At the G0W0 with spin-orbit coupling level, monoclinic InSbTe3 (space group P21/m) shows a calculated band gap of 0.48 eV. According to r²SCAN+U, V_{Fe}⁰ in monoclinic MnFe7(PO4)8 (space group Pm) has a total magnetic moment difference (cell with one vacancy minus perfect cell) of -4 μB. According to r²SCAN, a neutral C vacancy in TiTaC2 (space group P4/mmm) has a total magnetic moment difference (cell with one vacancy minus perfect cell) of 0.00 μB. At the r²SCAN level, AgInSe2 (space group R-3m) shows an enthalpy of formation of -0.47 eV per atom. In the lab, AgInSe2 (I-42d) shows a formation enthalpy of -241.8 kJ/mol. According to the study of a defect (r²SCAN, against HSE06's band edges), Ca_{i} in stannite Cu2HgSnSe4 (space group I-42m) has a defect formation energy for a midgap Fermi level, minimized over the allowed atomic chemical potentials of 1.93 eV and a midgap interstitial formation energy E_form relative to the elemental phase of -2.19 eV. According to r²SCAN+rVV10, the (213) surface of Cu2SeBr (space group I-42d) has an E_surf of 0.43 J/m^2. According to HSEsol, tetragonal TiBe16Si15As32 (space group I-4) has a calculated band gap in the presence of spin-orbit coupling of 1.43 eV, a density ρ of 4.19 g/cc and a formation energy with respect to competing phases of 28 meV/atom. According to r²SCAN, rhombohedral Zr14Al28C35O (space group R3) (NM calculation) has an average volume per atom of 11.8 Å3/atom.